First-principles data

Formula & Space group & Case & Method & Result \\
\hline
SrCa$_{11}$ & No. 123 & Ba at the Ca position (site 3 of 5), on 1 of 22 sublattice sites & optB86b-vdW & mean density of states in a window of roughly ±0.4 eV centred on E$_F$ 1.248 states/eV per atom \\
Rh2NiIn3 & P-3m1 & (10-10) surface, 7.8 Å film & r2SCAN & theoretical band-gap energy 0.00 eV \\